Computed values

Task: estimate the PBEsol+D3(BJ) result for cubic ZnMg3O4 [Pm-3m].
Answer: energy of mixing from ZnO and MgO in the Fm-3m structure -16.34 meV/atom